Calculated properties

Q: What does r2SCAN meta-GGA give for orthorhombic CuNb₃C (No. 63)?
A: The reflection dip wavelength λ_dip is 390 nm and the dip reflectance is 44 %.

Q: What does r2SCAN meta-GGA give for rhombohedral AlPt₆Sr₂P (No. 166)?
A: The reflection dip wavelength λ_dip is 460 nm and the dip reflectance is 47 %.

Q: What does r2SCAN meta-GGA give for tetragonal Co₄Mn₃Ge (No. 139)?
A: The reflection dip wavelength λ_dip is 720 nm and the dip reflectance is 36 %.

Q: What does r2SCAN meta-GGA give for cubic NbMn₂Si (No. 225)?
A: The reflection dip wavelength λ_dip is 630 nm and the dip reflectance is 46 %.

Task: estimate the r2SCAN meta-GGA result for orthorhombic SnInAg₂Ba (No. 44).
Answer: reflection dip wavelength λ_dip 670 nm and dip reflectance 47 %

Q: What does r2SCAN meta-GGA give for cubic CuMg₃Ba (No. 221)?
A: The reflection dip wavelength λ_dip is 510 nm and the dip reflectance is 53 %.

Task: estimate the r2SCAN meta-GGA result for tetragonal Au₂AgBaSi (No. 123).
Answer: reflection dip wavelength λ_dip 410 nm and dip reflectance 38 %

Task: estimate the r2SCAN meta-GGA result for monoclinic Pa₂ThLa₃N₆ (No. 12).
Answer: reflection dip wavelength λ_dip 440 nm and dip reflectance 15 %

Task: estimate the r2SCAN meta-GGA result for tetragonal ZnPtIrLa₂ (No. 129).
Answer: reflection dip wavelength λ_dip 420 nm and dip reflectance 49 %

Task: estimate the r²SCAN+rVV10 result for SrPd2Bi2 (P4/nmm).
Answer: reflection dip wavelength λ_dip 490 nm and dip reflectance 30 %

Q: What does r2SCAN meta-GGA give for hexagonal Al₂NiY₆ (No. 189)?
A: The reflection dip wavelength λ_dip is 620 nm and the dip reflectance is 45 %.

Q: What does r2SCAN meta-GGA give for PdP3 (Im-3)?
A: The reflection dip wavelength λ_dip is 690 nm and the dip reflectance is 46 %.

Q: What does r2SCAN meta-GGA give for hexagonal Ga₂Ni₃Sr (No. 191)?
A: The reflection dip wavelength λ_dip is 440 nm and the dip reflectance is 33 %.

Task: estimate the r2SCAN meta-GGA result for rhombohedral ordered In₀.₄Ga₀.₆ (No. 166).
Answer: reflection dip wavelength λ_dip 570 nm and dip reflectance 82 %

Q: What does r2SCAN meta-GGA give for orthorhombic Zn₃Y₂Si (No. 25)?
A: The reflection dip wavelength λ_dip is 420 nm and the dip reflectance is 31 %.

Q: What does r2SCAN meta-GGA give for tetragonal Ir₂TiZrCa (No. 119)?
A: The reflection dip wavelength λ_dip is 390 nm and the dip reflectance is 39 %.

Q: What does r2SCAN meta-GGA give for hexagonal Al₂Fe₃Ge (No. 194)?
A: The reflection dip wavelength λ_dip is 650 nm and the dip reflectance is 49 %.

Task: estimate the r2SCAN meta-GGA result for trigonal InBi₂O₆ (No. 150).
Answer: reflection dip wavelength λ_dip 540 nm and dip reflectance 15 %

Task: estimate the r2SCAN meta-GGA result for cubic ZnCoZrSc (No. 216).
Answer: reflection dip wavelength λ_dip 440 nm and dip reflectance 39 %

Q: What does r2SCAN meta-GGA give for cubic AlGaPdNi (No. 216)?
A: The reflection dip wavelength λ_dip is 560 nm and the dip reflectance is 29 %.

Task: estimate the r²SCAN+rVV10 result for Au2P2S6 (C2/m).
Answer: reflection dip wavelength λ_dip 460 nm and dip reflectance 20 %

Task: estimate the r2SCAN meta-GGA result for tetragonal InZn₇Ca₂ (No. 115).
Answer: reflection dip wavelength λ_dip 420 nm and dip reflectance 48 %

Q: What does r²SCAN+rVV10 give for MgBi2 (C2/m)?
A: The reflection dip wavelength λ_dip is 410 nm and the dip reflectance is 56 %.

Task: estimate the r2SCAN meta-GGA result for orthorhombic Cr₃Mo₅ (No. 65).
Answer: reflection dip wavelength λ_dip 440 nm and dip reflectance 59 %